Within PBEsol, ordered TaW0.25Mo0.75 (Pmmm) is found to have a volume of 16.3 Å³/atom.